tetragonal HfZrSn2S8 (I-4m2) / r²SCAN (remark: doubtful) / average electron effective mass 0.18 m0
monoclinic Al2InGaSe2S2 (Cm) / SCAN+rVV10 / average electron effective mass 0.59 m0
tetragonal AgZnPO4 (I-4) / HSEsol / average electron effective mass 0.45 m0
CaZrGe2O7 (C2) / GGA-PBEsol / average electron effective mass 0.49 m0
tetragonal Cs2SnCl4I2 (I4/mmm) / M06-SX / average electron effective mass 0.43 m0
MoSSe (Pnnm), sheet, 1 layer / DFT-LDA / average electron effective mass 0.47 m0
monoclinic Ag2In2GeO6 (C2/m) / r²SCAN / average electron effective mass 0.39 m0
Mg2CdHgTe4 (P3m1) / HISS / average electron effective mass 0.13 m0
Cs2PdSe2 (Pbam) / GGA-PBEsol / average electron effective mass 0.67 m0
tetragonal Cs3TlCd2Ti2O8 (P-4) / DFT-LDA / average electron effective mass 0.67 m0
trigonal As2Se3 (P-3m1) / PBEsol+D3(BJ) / average electron effective mass 0.13 m0; vs measured: As2Se3 (phase not stated): electron mass 0.36 m_e
monoclinic Al3PAs2 (C2) / HISS / average electron effective mass 0.29 m0
monoclinic CaCu3Si2Ge2O12 (C2/m) / r²SCAN (remark: doubtful) / average electron effective mass 7.77 m0
monoclinic La4N2SSe2 (C2/m) / GGA-PBEsol / average electron effective mass 0.76 m0
NaLi2AgI4 (I-42m) / SG4 / average electron effective mass 0.31 m0
rhombohedral Ag2TeCl6 (R-3), 2D sheet, 1 layer / PBEsol+D3(BJ) / average electron effective mass 0.97 m0